First-principles data

| Compound | Space group | Case | Functional | a [Å] | Unit-cell edge length b [Å] | Length of lattice vector c [Å] | Crystal density [g/cc] | Mean nearest-neighbor separation [Å] | min. Tl–1NN distance [Å] |
|---|---|---|---|---|---|---|---|---|---|
| orthorhombic Sr2CuTl2O6 | Cmce | -1.6% uniaxial strain along [010] | GGA-PBEsol | 5.301 | 22.15 | 5.340 | 7.876 | 2.101 | 2.035 |